Calculated properties

Pca2₁ Hf0.5Zr0.5O2 with 3.12% Zn on cation sites, compensated by vacancies on 1.56% of O sites, (111) film at 0% biaxial strain, one quasi-random Zr16Hf15ZnO63 cell, uniform polarization reversal with oxygen crossing the cation planes, through Pbcm by LDA (remark: the same calculation in r2SCAN+rVV10 missed its lab check; real films switch at far lower fields) → intrinsic coercive field from the path's steepest slope (forward) 16.8 MV/cm, intrinsic coercive field from the path's steepest slope (backward) 16.3 MV/cm
o-ZrO2 (Pca2_1) anion-doped with Se on 1.56% of the anion sublattice, stress-free, Zr32O63Se cell, uniform polarization reversal with oxygen crossing the cation planes, through Pbcm by PBEsol (remark: the same calculation in r2SCAN+rVV10 missed its lab check; real films switch at far lower fields) → intrinsic coercive field from the path's steepest slope (forward) 12.5 MV/cm, intrinsic coercive field from the path's steepest slope (backward) 12.5 MV/cm
orthorhombic Pca2_1 ZrO2 with Y and Gd on 3.12% and 3.12% of the cation sites and compensating V_O on 1.56% of the O sites, stress-free, one quasi-random Zr30YGdO63 cell, uniform polarization reversal through the tetragonal structure by r2SCAN (remark: the same calculation in r2SCAN+rVV10 missed its lab check; real films switch at far lower fields) → intrinsic coercive field from the path's steepest slope (forward) 7.6 MV/cm, intrinsic coercive field from the path's steepest slope (backward) 5.3 MV/cm
wz-AlN:Li,Hf with 8.33% Li and 16.7% Hf as percentages of all cation sites, stress-free, one quasi-random Al36Hf8Li4N48 cell, uniform polarization reversal through the layered hexagonal structure by r2SCAN (remark: the same calculation in r2SCAN+rVV10 missed its lab check; real films switch at far lower fields) → intrinsic coercive field from the path's steepest slope (forward) 14.9 MV/cm, intrinsic coercive field from the path's steepest slope (backward) 16.1 MV/cm
polar o-HfO2 co-doped on the cation sublattice with Mg (3.12%) and Nb (6.25%), stress-free, one quasi-random Hf29Nb2MgO64 cell, uniform polarization reversal with oxygen crossing the cation planes, through Pbcm by r2SCAN (remark: the same calculation in r2SCAN+rVV10 missed its lab check; real films switch at far lower fields) → intrinsic coercive field from the path's steepest slope (forward) 17.6 MV/cm, intrinsic coercive field from the path's steepest slope (backward) 18.0 MV/cm
polar o-Hf0.5Zr0.5O2 with 12.5% of the cations replaced by Ti, (111) film at -2% biaxial strain, one quasi-random Hf14Zr14Ti4O64 cell, uniform polarization reversal through the tetragonal structure by PBEsol (remark: the same calculation in r2SCAN+rVV10 missed its lab check; the tetragonal structure is distorted; real films switch at far lower fields) → intrinsic coercive field from the path's steepest slope (forward) 9.4 MV/cm, intrinsic coercive field from the path's steepest slope (backward) 9.4 MV/cm
polar o-Hf0.5Zr0.5O2 co-doped on the cation sublattice with Y (6.25%) and W (3.12%), stress-free, one quasi-random Zr15Hf14Y2WO64 cell, uniform polarization reversal with the polar and spacer layers swapping roles by LDA (remark: the same calculation in r2SCAN+rVV10 missed its lab check; real films switch at far lower fields) → intrinsic coercive field from the path's steepest slope (forward) 12.2 MV/cm, intrinsic coercive field from the path's steepest slope (backward) 11.3 MV/cm
polar orthorhombic (Pca21) Hf0.5Zr0.5O2 with Lu on 6.25% of the cation sites and compensating vacancies on 1.56% of the O sites, (001) film at -2% biaxial strain, one quasi-random Hf15Zr15Lu2O63 cell, uniform polarization reversal through the tetragonal structure by LDA (remark: the same calculation in r2SCAN+rVV10 missed its lab check; real films switch at far lower fields) → intrinsic coercive field from the path's steepest slope (forward) 9.2 MV/cm, intrinsic coercive field from the path's steepest slope (backward) 8.1 MV/cm
polar o-HfO2 co-doped on the cation sublattice with La (6.25%) and Nb (6.25%), (001) film at +2% biaxial strain, one quasi-random Hf28La2Nb2O64 cell, uniform polarization reversal with the polar and spacer layers swapping roles by r2SCAN (remark: the same calculation in r2SCAN+rVV10 missed its lab check; real films switch at far lower fields) → intrinsic coercive field from the path's steepest slope (forward) 22.5 MV/cm, intrinsic coercive field from the path's steepest slope (backward) 22.5 MV/cm
Pca2₁ HfO2 with 12.5% Al on cation sites, compensated by vacancies on 3.12% of O sites, (001) film at 0% biaxial strain, one quasi-random Hf28Al4O62 cell, uniform polarization reversal with the polar and spacer layers swapping roles by LDA (remark: the same calculation in r2SCAN+rVV10 missed its lab check; a more distorted form of the stress-free polar phase is lower; real films switch at far lower fields) → intrinsic coercive field from the path's steepest slope (forward) 5.9 MV/cm, intrinsic coercive field from the path's steepest slope (backward) 6.1 MV/cm
Pca2₁ ZrO2 with 6.25% Ba on cation sites, compensated by vacancies on 3.12% of O sites, (111) film at -2% biaxial strain, one quasi-random Zr30Ba2O62 cell, uniform polarization reversal with oxygen crossing the cation planes, through Pbcm by LDA (remark: the same calculation in r2SCAN+rVV10 missed its lab check; real films switch at far lower fields) → intrinsic coercive field from the path's steepest slope (forward) 14.0 MV/cm, intrinsic coercive field from the path's steepest slope (backward) 16.5 MV/cm
Pca2₁ Hf0.5Zr0.5O2 with 12.5% Sc on cation sites, compensated by vacancies on 3.12% of O sites, (001) film at 0% biaxial strain, one quasi-random Hf14Zr14Sc4O62 cell, uniform polarization reversal with oxygen crossing the cation planes, through Pbcm by LDA (remark: the same calculation in r2SCAN+rVV10 missed its lab check; real films switch at far lower fields) → intrinsic coercive field from the path's steepest slope (forward) 19.3 MV/cm, intrinsic coercive field from the path's steepest slope (backward) 20.7 MV/cm